Crystal  System  Theory  Remark  Initial-state ΔBE(O 1s) vs. the O mean in the defect-free film [eV]  Initial-state O 1s core-level binding energy shift relative to the same atom in the defect-free structure [eV]
amorphous InGaZnO4 (cooled at 270 K/ps)  O atom (bonded to 1 In, 1 Ga and 1 Zn; 3.65 Å from the defect) at an O vacancy holding two H (charge 0; as two H on metals; the missing O was bonded to 2 In, 1 Ga and 1 Zn; nearest metals Ga at 1.8 Å, In at 2.2 Å, In at 2.3 Å, Zn at 2.3 Å and In at 3.6 Å)  r2SCAN  not checked against measurements; a learned potential made the glass; with the core hole its sign may differ  -0.51  -0.17